Simulation summary

HSE06 (partly with r²SCAN force constants) + T-matrix and Boltzmann transport run on wurtzite ZnO (P63mc), interstitial Mg, charge +2, no free-carrier scattering, 1e20 defects/cm³ (remark: the same calculation in r2SCAN missed its lab check on dopants that give free carriers; the defect's scattering is probably a little low; the longest shear waves are probably too slow; rough, as an atom is too loosely held to be harmonic) finished: mean defect-induced phonon scattering rate at 0.5 THz = 43 ns⁻¹, mean defect-induced phonon scattering rate at 1 THz = 6.4 ns⁻¹
PBE0-D3(BJ)//ωB97X-D3(BJ) run on the gas-phase dissociation Cu(acac)(thf) → Cu(thf) + acac, acac: acetylacetonato, thf: tetrahydrofuran (remark: not checked against measurements) finished: bond dissociation energy (BDE) at 0 K = 3.83 eV
binary-encounter-Bethe (BEB) theory on G0W0 levels//ωB97X-D3(BJ) run on gaseous SnCl2(OMe2), name: dichloro(dimethyl ether)tin (remark: not checked against measurements) finished: Maxwell-averaged electron ionisation rate coefficient ⟨σv⟩ at T_e = 2 eV = 5.9e-16 m³/s, Maxwell-averaged electron ionisation rate coefficient ⟨σv⟩ at T_e = 3 eV = 4.7e-15 m³/s, Maxwell-averaged electron ionisation rate coefficient ⟨σv⟩ at T_e = 5 eV = 2.9e-14 m³/s, Maxwell-averaged electron ionisation rate coefficient ⟨σv⟩ at T_e = 10 eV = 1.4e-13 m³/s
PW6B95-D3(BJ)//ωB97X-D3(BJ) run on gas-phase ligand-exchange reaction Ga(C2H5)3 + SiCl(CH3)3 → Ga(C2H5)2Cl + Si(CH2CH3)(CH3)3 (remark: not checked against measurements) finished: enthalpic barrier at 298 K from infinitely separated reactants along the singlet reaction path = 100.2 kJ mol⁻¹
r²SCAN on HSE06 geometries run on h-BN (P63/mmc), C on N's site next to a vacancy of N, at the measured lattice, charge +1, spin 1/2, about Cs symmetry, nucleus: B with 2 N at 1.40 to 1.41 Å, 2.85 Å from the atom with the most spin finished: nuclear quadrupole coupling constant of ¹¹B = -4.04 MHz, atomic spin population (Voronoi partitioning) = -0.002 electrons
ωB97M-V/SMD//B3LYP-D4 run on first transition state in the aqueous oxidation of the Si-H bond of Si(SiH3)(OH)2-H (a cluster model of silicon) by ClO⁻, 3 further explicit waters, etchant at 1 mol/L, multistep oxidation; at this point: Si-O forms finished: Si-H Wiberg bond order (bond to the leaving group) = 0.86, central Si atomic charge (IAO) = 1.23 e, IAO charge on the leaving H = -0.21 e, Wiberg bond order (WBO) of the forming silicon–oxygen bond = 0.23
HSE06 on r²SCAN geometries run on non-crystalline In–Ga–Zn oxide with [In]:[Ga]:[Zn] = 1:3:6, Ga atom (bonded to 4 O; 3.44 Å from the defect) at an O vacancy (charge 0; the missing O was bonded to 1 Ga and 3 Zn; nearest metals Ga at 1.6 Å, Zn at 1.6 Å, Zn at 2.1 Å, Zn at 2.4 Å and Ga at 3.4 Å) (remark: such values missed their lab check; a learned potential made the glass) finished: ⁷¹Ga C_Q = 9.0 MHz
B3LYP-D4/C-PCM run on the first intermediate in the aqueous cleavage of the Ge-Si bond of Ge(SiH3)(OH)F-SiH3 (a cluster model of SiGe) by water, 3 further explicit waters, in pure water, associative path; at this point: adduct finished: r(Ge–Si_leaving) = 2.394 Å
HSE06 on r²SCAN geometries run on non-crystalline In–Ga–Zn oxide with [In]:[Ga]:[Zn] = 4:1:1, In atom (bonded to 4 O; to 6 O without the defect; 2.71 Å from the defect) at an O vacancy holding one H (charge -1; as H on metal; the missing O was bonded to 4 In; nearest metals In at 1.6 Å, In at 2.0 Å, In at 2.3 Å, In at 2.7 Å and In at 3.8 Å) (remark: such values missed their lab check, which had only other elements; a learned potential made the glass; it may ionize in a larger cell; metals trap two of the electrons, and in HSE06 such forms are almost never as stable as charge +1) finished: ¹¹⁵In quadrupole coupling C_Q (eQV_zz/h) = -176 MHz
r2SCAN run on GaP, nearest-neighbor V_P–N_P pair, charge +3, Cs symmetry, local vibrational mode: the highest of 3, mainly a stretch of Ga-N finished: wave number within the harmonic approximation = 564 1/cm, harmonic vibrational frequency (64-site supercell, single k-point) = 573 1/cm, localised-mode wavenumber in the harmonic approximation for ¹⁵N rather than ¹⁴N on the defect's N site = 547 1/cm
LAK on r²SCAN geometries run on amorphous In-Ga mixed oxide with a molar In-to-Ga ratio of 1:1, O atom (bonded to 2 In and 1 Ga at 1.79 to 2.14 Å), quenched structure 5, no defects (remark: such values missed their lab check; a learned potential made the glass) finished: nuclear quadrupole coupling constant C_Q of ¹⁷O = 4.81 MHz
DD-PBE0 on HSE06 geometries run on alpha-Al2O3 (R-3c), nearest-neighbor Y_Al–La_Al pair, charge -1, spin 1/2, about C1 symmetry, nucleus: Al with 6 O at 1.80 to 1.99 Å, 4.72 Å from the atom with the most spin (remark: the isotropic part lacks core polarization) finished: isotropic hyperfine parameter a for ²⁷Al = 47.0 MHz, ²⁷Al dipolar hyperfine coupling b (A_∥ = a_iso + 2b) = 1.60 MHz
HSE06 on r²SCAN geometries run on tetragonal HfO2 (P42/nmc), (100) cleavage, tetragonal structure, cleavage between layers 1.79 Å apart, with Hf and O in the outermost layer of each surface (remark: not checked against measurements; may depend on the slab's thickness) finished: relaxed work of separation W_sep in the 1×1 surface cell (both surfaces combined) = 2.69 J m-2
transition-state theory on HSE06-D3(BJ)//r²SCAN+rVV10 with a ωB97M-V cluster correction run on H-terminated Si0.5Ge0.5(100)-(2×1) with one H per dimer atom, etch step (*Ge)(*Si)SiF2 + HF(g) + H2O(g) → (*Ge)SiF3 + *SiH + H2O(g) (HF breaking the Si-Si back bond, with H2O as the proton's relay; once the site has reacted with 1 HF), Si with initial-state bonds to F at 1.60 and 1.61 Å, to Si at 2.35 Å and to Ge at 2.39 Å, 2.35 Å bond cleaving, in a 1.22 nm² cell (remark: r2SCAN+rVV10 missed its lab check on barriers; a lower path may exist; one random arrangement of the alloy) finished: log10 of the rate constant in s⁻¹ for reaction from the adsorbed state at 25 °C = -11.7, log10 of the rate constant in s⁻¹ for reaction from the adsorbed state at 250 °C = -2.1, log10 of the rate constant in s⁻¹ for reaction from the adsorbed state at 600 °C = 2.9
r2SCAN run on amorphous Ga-Zn mixed oxide with a molar Ga-to-Zn ratio of 1:1, Zn atom (bonded to 4 O and 1 H; to 4 O without the defect; 2.09 Å from the defect) at interstitial H (charge -1; as H on metal; nearest metals Ga at 1.6 Å, Zn at 2.1 Å, Ga at 2.9 Å, Zn at 3.0 Å and Zn at 3.3 Å) (remark: not checked against measurements; a learned potential made the glass; usually not the lowest form at this charge; without the cell's charged background, about 0.2 eV higher per unit of positive charge; with the core hole its sign may differ) finished: Zn 1s binding energy shift in the initial-state approximation, relative to the Zn mean in the pristine film = 0.34 eV, Zn 1s BE shift (initial state only, same atom, defective minus pristine) = -0.15 eV
LDA run on anatase TiO2 co-doped with 1 B on Ti and 1 F on O sites per 16 formula units, most favorable arrangement found, no external stress (remark: the same calculation in r2SCAN+rVV10 missed its lab check; the rutile cell can't hold a distortion that may lower it; these methods wrongly put other TiO2 phases below rutile) finished: total energy referenced to the rutile polymorph = -1.1 meV per formula unit
RPBE run on Nb diffusion along the Σ11 (113)[1-10] symmetric tilt grain boundary in fcc Rh (remark: the same calculation in r2SCAN missed its lab check) finished: vacancy-mediated migration barrier of substitutional Nb on Rh sites along [1-10], as an Nb–vacancy pair = 0.84 eV, vacancy-mediated migration barrier of substitutional Nb on Rh sites along [33-2], as an Nb–vacancy pair = 1.73 eV
HISS run on O_i in a-Ga-Zn-O (Ga:Zn = 2:1) (remark: a learned potential made the glass; not checked against measurements; it may sooner change its charge at most sites; a lower hop is often missed) finished: standard deviation over sites of the lowest single-hop barrier (charge 0, the O-O bond passes to another pair of O) = 0.27 eV
r2SCAN run on hexagonal SiC (P63mc), W substituting for Si at the 30° Si-core basal Shockley partial, 4H polytype, Burgers vector 1/3⟨1-100⟩, line along ⟨11-20⟩, glide plane (0001), core structure: glide set, with its core atoms paired along the line, one defect per 12.3 Å of line finished: nearest-neighbour distance of W in the bulk, charge state +1 = 1.98 Å, Löwdin charge of W in the bulk, charge state +1 = 1.18 e, local magnetic moment of W in the bulk host, charge state +1 (Hirshfeld partitioning) = 0.67 μB
r²SCAN+rVV10 run on layered hexagonal (held flat) AlN with B on 8.33% of the cation sites and La on 8.33% of the cation sites, stress-free, one quasi-random Al40B4La4N48 cell (remark: not checked against measurements) finished: energy referenced to the wurtzite polymorph = 300.4 meV per formula unit
r²SCAN+rVV10 run on α-cristobalite SiO2(101) with 4.9 single silanols per nm², band of the Mo-Cl stretch of Cl bonded to Mo (one mode per cell) at the reacting site after the step O-MoCl4* + H2O → O-MoCl3(OH)* + HCl (earlier: MoCl5 binds at O-H and loses Cl as HCl), 1.6 nm² cell (remark: such values missed their lab check in r2SCAN+rVV10; the product may have lower forms; less sure, as it couples to atoms that were held) finished: wave number (harmonic) = 415 1/cm, ω_harm (D in place of H) = 416 1/cm
HSE06 run on HfO2 on Si(001) with an interfacial SiO2 layer, O atom (bonded to 2 Si at 1.65 to 1.66 Å with an angle of 145°; 1.7 Å from the defect's centre; 0.1 Å into the Si from the Si/SiO2 interface at the channel's upper face) at a Si dangling bond (backed by two Si and one O) (charge 0; spin moment 1 μB; 0.6 Å into the Si from the Si/SiO2 interface at the channel's upper face) in a stack (remark: one small model of the interface) finished: q_O (IAO, ground state) = -0.89 e
LDA run on perovskite BaZrO3 with 1 Zn for Ba in 8 formula units, stress-free, space group P1, pseudocubic axes a ≤ b ≤ c (remark: not checked against measurements; the cell is polar, so this may be a frozen ferroelectric's response; includes local shifts around the defects) finished: polarization estimated from nominal ionic charges = 16.7 μC cm⁻²
HSE06 on r²SCAN geometries run on amorphous In-Ga mixed oxide with a molar In-to-Ga ratio of 1:5, Ga atom (bonded to 4 O; 3.01 Å from the defect) at an O vacancy holding one H (charge -1; as H on metal; the missing O was bonded to 1 In and 2 Ga; nearest metals Ga at 1.6 Å, Ga at 2.0 Å, In at 2.2 Å, Ga at 3.3 Å and Ga at 3.3 Å) (remark: such values missed their lab check; a learned potential made the glass; metals trap two of the electrons, and in HSE06 such forms are almost never as stable as charge +1) finished: ⁷¹Ga C_Q = 24.6 MHz
LDA run on layered hexagonal AlN doped with 33.3 cat% Y, held flat, in-plane lattice fixed to that of wurtzite (0001) at 0% biaxial strain, one Al32Y16N48 special quasirandom structure (remark: not checked against measurements) finished: lattice parameter a = 3.325 Å, lattice parameter c = 4.780 Å
harmonic transition-state theory on RPBE//rev-vdW-DF2 run on the reaction SiFI3* → SiFI2* + I* on Si-terminated HfSi(210) (axes b < c < a) (remark: it probably has a faster way to split; no saddle, as the path falls straight to the products) finished: common logarithm of the rate constant of the back reaction in s⁻¹ per site, at 300 °C and unit coverages = 3.3, reactive sticking coefficient at 300 °C (log10) = 0.0
r²SCAN ΔSCF on r²SCAN+rVV10 geometries run on uncovered (111) face of platinum, N atom (in C6H18N3Si; bonded to 2 C and Si, and to Pt of the surface; one of 2 alike) of reacted SiH(NMe2)3 (split into C6H18N3Si (on Pt) and H (on Pt)), at a coverage of 0.94/nm² (remark: its lab check passed, but had no case like this; other products may be lower) finished: BE(N 1s) relative to the Fermi edge with single-line experimental calibration = 398.96 eV
ωB97M-V//r²SCAN+rVV10 run on fluorinated monoclinic ZrO2(-111), with 18.0 F per nm², ligand transfer F* + NbCl5 → Cl* + NbFCl4, which hands Cl to a top Zr atom (originally bonded to 5 F and 3 O), 1.33 nm² cell (remark: r2SCAN+rVV10 missed its lab check on barriers; a higher saddle may lie on the way; other bonds change too; the product has a lower form; the starting site has a lower form; the surface is metastable, as it has a lower form) finished: maximum energy climb along the path through desorption, from any state to a later one = 1.78 eV
LAK on r²SCAN geometries run on CdSe:Br (wurtzite, P6₃mc) with Br replacing 1.39% of the Se atoms (2.4×10²⁰ cm⁻³), ordered doping with neutral centers, lattice parameters constrained to undoped r2SCAN+rVV10 values, excluding spin-orbit coupling (remark: not checked against measurements) finished: Fermi level position above the CBM = 0.732 eV
r²SCAN with HSE06 band edges run on Si2CN4 (Aea2), interstitial Pd (remark: a lower state may be missing; less sure for a partly filled d or f shell; an unsure finite-size correction; the host's gap may be too narrow) finished: (2+/+) double donor level above the valence band = 1.01 eV, (2+/+) double donor level below the conduction band = 4.76 eV
optB88-vdW//rev-vdW-DF2 run on CH3CH2OH(ads) → CH2CH2OH(ads) + H(ads) on Ru(0001) at a Cl precoverage of 5.9 nm⁻², surface cell area 1.02 nm² (remark: not checked against measurements) finished: reaction energy for separately adsorbed reactants and products = 0.31 eV
DLPNO-CCSD(T)/CBS//B3LYP-D4 plus ωB97M-V/SMD solvation run on cleavage of the B–O bond in the borosilicate glass model cluster B(OH)2–OSi(OH)3 by aqueous F⁻, extra explicit waters: 2, etchant: 1 M, mechanism: associative (remark: this method missed its lab check; the change with temperature is unreliable) finished: log₁₀(k_TST/s⁻¹) per bond (80 °C, [etchant] = 1 M) = 2.0